Calculated properties

With hybrid DFT (HSE06), we obtain for a vanadium-for-Si substitution in β-silicon nitride (spin state with total moment 1 μB for defect charge 0 and 2 μB for defect charge -1) a generalized coordinate change ΔQ, charge states 0/-1 of 1.05 amu^½ Å and a largest atom displacement on changing charge state, 0/-1 of 0.11 Å. With hybrid DFT (HSE06), we obtain for a Cd-for-Hf substitution in monoclinic hafnium oxide (spin state with total moment 2 μB for defect charge +2 and 1 μB for defect charge +1) (remark: the same atoms are lower as another defect) a generalized coordinate change ΔQ, charge states +2/+1 of 3.17 amu^½ Å and a largest atom displacement on changing charge state, +2/+1 of 0.14 Å. With DD-r²SCAN, we obtain for a Re-for-Si substitution in α-quartz silica (spin state with total moment 2 μB for defect charge +1 and 1 μB for defect charge 0) a generalized coordinate change ΔQ, charge states +1/0 of 4.19 amu^½ Å and a largest atom displacement on changing charge state, +1/0 of 0.44 Å. With DFT (r2SCAN), we obtain for interstitial Nb in diamond cubic Si in Fd-3m (net spin 1 μB at charge 0 and 0 μB at charge -1) a generalized coordinate change ΔQ, charge states 0/-1 of 0.89 amu^½ Å and a largest atom displacement on changing charge state, 0/-1 of 0.06 Å. Calculations on a vanadium-for-Si substitution in 4H-silicon carbide (at a cubic (k) Si lattice site, total spin moment 1 μB in the 0 charge state and 2 μB in the -1 charge state) with hybrid DFT (HSE06) yield a generalized coordinate change ΔQ, charge states 0/-1 of 0.61 amu^½ Å and a largest atom displacement on changing charge state, 0/-1 of 0.07 Å.